Calculated properties

Crystal  Space group  Case  Method  Computed smallest direct gap [eV]
Al3BN4  Pm  at 2 GPa  GGA-PBE  4.244
ordered Hf0.25Zr0.75S2  P-42m  -  HSE06@PBE  2.080
PtS2  -  sheet  HSE  2.849
SnSi7C8  P3m1  -0.8% biaxial strain in the (0001) plane  HSE06@PBE  3.392
ordered WSe1.5S0.5  Cm  -1.5% biaxial strain in the (100) plane  HSE06@PBE  1.732
Sr2BiNbO6  I4/m  -  HSE06@PBE  3.452
ordered WSe1.75S0.25  Cm  -2% biaxial strain in the (001) plane  GFN1-xTB (tight binding)  1.442
GeSi3  Fmm2  -  PBE0  1.608